Within r2SCAN+rVV10, Zr(NMe2)4 adsorbed on W(110), with half a layer of O in threefold hollows (2×1) (coverage 0.88 per nm², intact) (remark: partly dissociated, with a bond stretched by over 18%) is found to have a min. d(N–W), adsorbate N to surface W of 2.30 Å, a min. d(Zr–O), adsorbate Zr to surface O of 2.22 Å, a largest change in Zr-N bond length on adsorption of 0.512 Å, a largest change in C-N bond length on adsorption of 0.043 Å and a largest change in C-H bond length on adsorption of -0.010 Å.